Calculated properties

Ti<sub>4</sub>InN<sub>3</sub> (space group P6<sub>3</sub>/mmc, No. 194)
functional: MACE-MPA-0 (machine-learned potential)
shear modulus (Hill average): 113.2 GPa
Young's modulus (Hill average): 284.7 GPa
elastic constant C11: 343.4 GPa
elastic constant C12: 106.6 GPa
elastic constant C13: 123.1 GPa
elastic constant C33: 369.8 GPa

SnIBr<sub>2</sub> (space group C2/m, No. 12)
functional: MACE-MPA-0+D3(BJ) (machine-learned potential)
shear modulus (Hill average): 3.60 GPa
Young's modulus (Hill average): 9.40 GPa
Poisson's ratio (Hill average): 0.306

PbCdSSe (space group P2/m, No. 10)
functional: PET-OMAD-S (machine-learned potential)
shear modulus (Hill average): 28.19 GPa
Young's modulus (Hill average): 73.29 GPa
Poisson's ratio (Hill average): 0.300
longitudinal speed of sound in a polycrystal: 3.649 km/s
transverse speed of sound in a polycrystal: 1.950 km/s
elastic Debye temperature: 224.4 K

Ru<sub>5</sub>Al<sub>3</sub> (space group Cmmm, No. 65)
functional: PET-OMat-S (machine-learned potential)
remark: not the ground state
shear modulus (Hill average): 92.84 GPa
Young's modulus (Hill average): 243.7 GPa
Poisson's ratio (Hill average): 0.312
longitudinal speed of sound in a polycrystal: 6.210 km/s
transverse speed of sound in a polycrystal: 3.245 km/s
elastic Debye temperature: 450.6 K

CsZnInCl<sub>6</sub> (space group P312, No. 149)
functional: PBEsol+D3
shear modulus (Hill average): 6.46 GPa
Young's modulus (Hill average): 17.50 GPa
elastic constant C11: 36.92 GPa
elastic constant C12: 17.90 GPa
elastic constant C13: 15.76 GPa

SiSb<sub>4</sub>Se<sub>7</sub> (space group P-3m1, No. 164)
functional: BEEF-vdW
shear modulus (Hill average): 12.49 GPa
Young's modulus (Hill average): 30.34 GPa
elastic constant C11: 73.16 GPa
elastic constant C12: 17.85 GPa
elastic constant C13: 6.04 GPa

Hg<sub>3</sub>ZnS<sub>2</sub>Se<sub>2</sub> (space group P3m1, No. 156)
functional: DFT-PBEsol
shear modulus (Hill average): 16.05 GPa
Young's modulus (Hill average): 43.97 GPa
elastic constant C11: 73.13 GPa
elastic constant C12: 45.63 GPa
elastic constant C13: 42.50 GPa
elastic constant C33: 103.0 GPa

MgBi4O8 (space group P-1)
functional: MACE-MPA-0 (machine-learned potential)
shear modulus (Hill average): 34.83 GPa
Young's modulus (Hill average): 90.84 GPa
Poisson's ratio (Hill average): 0.304
longitudinal speed of sound in a polycrystal: 3.943 km/s
transverse speed of sound in a polycrystal: 2.092 km/s
elastic Debye temperature: 277.1 K

PbZn<sub>2</sub>O<sub>3</sub> (space group Immm, No. 71)
functional: DFT-r2SCAN
shear modulus (Hill average): 49.66 GPa
Young's modulus (Hill average): 133.1 GPa
Poisson's ratio (Hill average): 0.340
longitudinal speed of sound in a polycrystal: 4.916 km/s
transverse speed of sound in a polycrystal: 2.418 km/s

SiSSe (space group P2), on the lattice of GeSSe
functional: r2SCAN+D3(BJ)
shear modulus (Hill average): 18.04 GPa
Young's modulus (Hill average): 43.17 GPa
Poisson's ratio (Hill average): 0.197

Li<sub>2</sub>BaSnO<sub>4</sub> (space group I-42m, No. 121)
functional: rigid-ion Morse (force field)
shear modulus (Hill average): 21.13 GPa
Young's modulus (Hill average): 57.56 GPa
elastic constant C11: 131.7 GPa
elastic constant C12: 66.52 GPa
elastic constant C13: 36.06 GPa
elastic constant C33: 99.51 GPa

VIr<sub>3</sub>Ga<sub>2</sub> (space group P4/mmm, No. 123), at 5 GPa
functional: SevenNet-l3i5 (machine-learned potential)
shear modulus (Hill average): 46.34 GPa
Young's modulus (Hill average): 131.1 GPa
elastic constant C11: 342.2 GPa
elastic constant C12: 194.7 GPa
elastic constant C13: 227.2 GPa
elastic constant C33: 326.2 GPa

Cs<sub>5</sub>AuO<sub>2</sub>S (space group P4/mmm, No. 123)
functional: MACE-MPA-0 (machine-learned potential)
shear modulus (Hill average): 8.78 GPa
Young's modulus (Hill average): 23.06 GPa
elastic constant C11: 36.86 GPa
elastic constant C12: 10.50 GPa
elastic constant C13: 10.02 GPa
elastic constant C33: 51.67 GPa

Sr<sub>2</sub>ScInTe<sub>4</sub> (space group P2/m, No. 10)
functional: PET-OMat-S (machine-learned potential)
shear modulus (Hill average): 20.74 GPa
Young's modulus (Hill average): 51.28 GPa
Poisson's ratio (Hill average): 0.236
longitudinal speed of sound in a polycrystal: 3.415 km/s
transverse speed of sound in a polycrystal: 2.006 km/s
elastic Debye temperature: 204.2 K

Ir<sub>2</sub>PtNi (space group Cmcm, No. 63)
functional: DFT-PBEsol
shear modulus (Hill average): 141.6 GPa
Young's modulus (Hill average): 370.2 GPa
energy relative to the I-4m2 structure: 90.04 meV/atom
Poisson's ratio (Hill average): 0.307
longitudinal speed of sound in a polycrystal: 5.091 km/s
transverse speed of sound in a polycrystal: 2.686 km/s

GeSi<sub>4</sub>C<sub>4</sub>Sn (space group I-4, No. 82)
functional: DFT-r2SCAN
shear modulus (Hill average): 133.8 GPa
Young's modulus (Hill average): 316.3 GPa
elastic constant C11: 312.9 GPa
elastic constant C12: 76.24 GPa
elastic constant C13: 104.2 GPa

CoNi<sub>2</sub>Al<sub>3</sub> (space group P4/mmm, No. 123), at the lattice parameters of CoNi<sub>2</sub>Ga<sub>3</sub>
functional: SevenNet-0 (machine-learned potential)
shear modulus (Hill average): 43.61 GPa
Young's modulus (Hill average): 119.5 GPa
elastic constant C11: 174.4 GPa
elastic constant C12: 138.0 GPa
elastic constant C13: 138.8 GPa
elastic constant C33: 199.3 GPa

Cd<sub>6</sub>Cu (space group R-3, No. 148), at the lattice parameters of Ag<sub>6</sub>Cu
functional: PET-MAD-S 1.6 (machine-learned potential)
shear modulus (Hill average): 18.91 GPa
Young's modulus (Hill average): 54.25 GPa
elastic constant C11: 170.2 GPa
elastic constant C12: 125.6 GPa
elastic constant C13: 119.2 GPa
elastic constant C33: 174.9 GPa

CoPt2Al2 (space group Imm2)
functional: EAM (force field)
shear modulus (Hill average): 54.86 GPa
Young's modulus (Hill average): 148.9 GPa
Poisson's ratio (Hill average): 0.357
longitudinal speed of sound in a polycrystal: 4.618 km/s
transverse speed of sound in a polycrystal: 2.179 km/s
elastic Debye temperature: 299.7 K

Cu<sub>2</sub>InGaSe<sub>4</sub> (space group I-4, No. 82)
functional: DFT (LDA)
shear modulus (Hill average): 12.54 GPa
Young's modulus (Hill average): 33.37 GPa
elastic constant C11: 53.93 GPa
elastic constant C12: 43.26 GPa
elastic constant C13: 18.58 GPa

Sc<sub>2</sub>Pt<sub>2</sub>Al (space group Immm, No. 71)
functional: PET-OMat-S (machine-learned potential)
shear modulus (Hill average): 42.71 GPa
Young's modulus (Hill average): 115.1 GPa
Poisson's ratio (Hill average): 0.348
longitudinal speed of sound in a polycrystal: 4.481 km/s
transverse speed of sound in a polycrystal: 2.165 km/s
elastic Debye temperature: 274.0 K

Ni<sub>7</sub>AuAl<sub>4</sub> (space group Pm, No. 6)
functional: EAM (force field)
shear modulus (Hill average): 27.11 GPa
Young's modulus (Hill average): 71.93 GPa
Poisson's ratio (Hill average): 0.327
longitudinal speed of sound in a polycrystal: 3.782 km/s
transverse speed of sound in a polycrystal: 1.919 km/s
elastic Debye temperature: 269.2 K

TiSn2O6 (space group P-31m), on the lattice of ZrSn2O6
functional: DFT-r2SCAN
shear modulus (Hill average): 95.50 GPa
Young's modulus (Hill average): 235.6 GPa
elastic constant C11: 290.8 GPa
elastic constant C12: 116.0 GPa
elastic constant C13: 81.99 GPa

Ta2Co2Ag (space group P4/mbm)
functional: PET-OMat-S (machine-learned potential)
shear modulus (Hill average): 71.08 GPa
Young's modulus (Hill average): 189.2 GPa
elastic constant C11: 254.3 GPa
elastic constant C12: 142.5 GPa
elastic constant C13: 152.9 GPa
elastic constant C33: 279.5 GPa